* FeCo<sub>4</sub> (space group #166): SevenNet-l3i5 (machine-learned potential) bulk modulus 164 GPa